Simulation summary

[HSE06 hybrid DFT] AuSiP (R3m): Nv*K* for holes (HSE06) = 33.0, smallest principal hole effective mass (HSE06) = 0.60 m₀, largest principal hole effective mass (HSE06) = 1.01 m₀, smallest HSE06-calculated vertical energy distance from the hole band to the next band near the VB edge = 0.12 eV, assured Nv*K* for holes (HSE06) = 7.8, assured hole density-of-states effective mass (HSE06) = 2.60 m₀
[r2SCAN meta-GGA] trigonal Y2MgAg3 (P-3m1): rigidity modulus = 21 GPa, Young's modulus = 58 GPa